Simulation summary

orthorhombic Si$_{2}$Ge$_{3}$C (Imm2), at 20 GPa / hybrid DFT (HSE06) (remark: without LO-TO splitting) / maximum zone-center phonon frequency (no LO-TO splitting): 776 cm-1
tetragonal Ag$_{2}$AuHf (I4/mmm) / DFT (PBEsol) / theoretical density: 14.03 g/cm³ / mean nearest-neighbour distance: 2.904 angstrom / cell length a: 4.150 angstrom / c-axis length: 8.127 angstrom / ⟨d⟩ from the Hf site to its 12 NNs: 2.914 angstrom
AlSCl (P-1) / MACE-MPA-0+D3(BJ) (machine-learned potential) / cell volume per atom: 25 Å3/atom
trigonal B$_{3}$P$_{2}$Sb (P3m1) / hybrid DFT (HSE06) / calculated E$_{gap}$: 0.6 eV
ZrMoZn4 (F-43m), +0.5% biaxial strain in the (111) plane / PET-OMat-S (machine-learned potential) / E$_{strain}$: 0.579 meV per atom / mean in-plane normal stress in the tension-positive convention: 1.181 GPa
tetragonal GaZn$_{2}$La$_{3}$ (P4/mmm), +1.5% biaxial strain in the (100) plane / AM05 / calculated E$_{gap}$: 0.0 eV
monoclinic Ag$_{3}$CuNi (Cm), at 16 GPa / r2SCAN+rVV10 / cell volume per atom: 13 Å3/atom
rhombohedral AlGa$_{3}$P$_{4}$ (R3m), -2.4% uniaxial strain along [0001] / PET-MAD-S 1.6 (machine-learned potential) / E$_{strain}$: 5.502 meV per atom / σ (uniaxial, tension positive): -3.695 GPa
rhombohedral SnPb$_{3}$Se$_{3}$Te (R3m) / GFN1-xTB (tight binding) / C44: 108.4 GPa / Poisson's ratio from the Hill-averaged bulk and shear moduli: 0.287 / polycrystalline longitudinal elastic wave velocity v$_{l}$: 4.296 km s⁻¹ / polycrystalline shear wave velocity: 2.348 km s⁻¹ / θ$_{D}$ from the mean sound velocity: 263.4 K
Rh2O3(II)-type gallium(III) oxide, -0.5% biaxial strain in the (010) plane / DSH / calculated E$_{gap}$: 5.5 eV; vs lab value: unstrained Ga2O3 (C2/m): band gap = 4.8 eV (approximate)
tetragonal Na$_{2}$Mg$_{2}$PBi (P4mm) / vdW-DF3-opt1 (remark: doubtful: it includes the strain energy of another functional's geometry) / formation enthalpy: -0.5 eV atom⁻¹
monoclinic ScSr$_{2}$SbO$_{6}$ (C2/m) / hybrid DFT (HSE06) / formation enthalpy: -2.8 eV atom⁻¹
Ba2Sr2Bi2O (I4/mmm) / vdW-DF3-opt1 / C33: 62.07 GPa / C44: 19.60 GPa / highest Γ-point phonon frequency of the simulation cell: 248.4 cm-1 / Poisson's ratio from the Hill-averaged bulk and shear moduli: 0.261 / polycrystalline longitudinal elastic wave velocity v$_{l}$: 3.345 km s⁻¹ / polycrystalline shear wave velocity: 1.903 km s⁻¹
orthorhombic Ru$_{2}$WNbTa$_{2}$ (Cmmm), -1.5% uniaxial strain along [001] / DFT (r2SCAN) / lowest zone-center optical phonon frequency (negative if imaginary): 100.8 cm-1
GaNaTe2 (P-3m1) / DFT (PBEsol) / formation enthalpy: -0.4 eV atom⁻¹
triclinic SeTe$_{2}$ (P1) / r2SCAN+D3(BJ) / cell volume per atom: 32 Å3/atom
Ti3PbB (Pm-3m), on the lattice of Ti3GaB / DFT (LDA) / lowest zone-center optical phonon frequency (negative if imaginary): 150.8 cm-1
Li2TlAsI6 (R-3) / hybrid DFT (HSE06) / B$_{0}$: 11 GPa
GeSiC (Imm2), -3% uniaxial strain along [100] / DFT (PBEsol) (remark: without LO-TO splitting) / maximum zone-center phonon frequency (no LO-TO splitting): 707 cm-1
rhombohedral Bi$_{2}$ScNaO$_{6}$ (R3), +3% biaxial strain in the (0001) plane / DFT (PBEsol) (remark: doubtful) / mean electronic dielectric constant ε$_{∞}$: 7.618 / polarization-averaged long-wavelength refractive index: 2.760
cubic SnCuIr$_{2}$ (Fm$\bar{3}$m) / DFT (PBEsol) / lowest zone-center optical phonon frequency (negative if imaginary): 123.6 cm-1
rhombohedral BiCsTe$_{2}$ (R$\bar{3}$m) / PET-OMAD-S (machine-learned potential) / cell volume per atom: 40 Å3/atom
tetragonal CdLiRbS$_{2}$ (I$\bar{4}$m2) / PET-OMat-S (machine-learned potential) / B$_{0}$: 25 GPa
trigonal Al$_{2}$BP$_{3}$ (P3m1), +2% uniaxial strain along [0001] / DFT (PBEsol) / E$_{strain}$: 4.435 meV per atom / σ (uniaxial, tension positive): 4.136 GPa